Calculated properties

Task: estimate the ωB97X-D3(BJ) result for the gas-phase silylation TS for BBr$_{3}$ + SiH$_{4}$ → BBr$_{2}$SiH$_{3}$ + HBr (reaction path with 2S+1 = 1).
Answer: bond-forming H···Br distance 1.62 Å and H–Br Mayer bond order (forming bond) 0.50

Q: What does ωB97X-D3(BJ) give for the transition state of the gas-phase protolysis BBr3 + HCOOH → BBr2OCHO + HBr (singlet path)?
A: The bond-forming H···Br distance is 1.54 Å and the H–Br Mayer bond order (forming bond) is 0.73.